Simulation summary

BaCaGa (I4mm)
functional: r²SCAN
zz component of the Ba electric-field-gradient tensor in its principal axis system: -5.47 ×10²¹ V/m²
EFG asymmetry parameter η at the Ba site: 0.11
abs(C_Q) for Ba: 31.2 MHz
highest Ba NQR frequency: 15.6 MHz
EFG asymmetry parameter η at the Ca site: 0.05

KLaHg2Cl8 (P-1)
functional: r2SCAN+rVV10
zz component of the Hg electric-field-gradient tensor in its principal axis system: -41.0 ×10²¹ V/m²
EFG asymmetry parameter η at the Hg site: 0.54
abs(C_Q) for Hg: 383 MHz
highest Hg NQR frequency: 201 MHz